PbVO3 in P4mm; r2SCAN; largest atomic moment: 0.70 μB; magnetisation: 0.00 T; lead of parallel spins over the best other order: -19 meV per magnetic atom
NiPt4Cu in P3m1, trigonal; r2SCAN; largest atomic moment: 1.10 μB; magnetisation: 0.21 T; size of the spin polarisation at Fermi level: 16 %; lead of parallel spins over the best other order: 5 meV per magnetic atom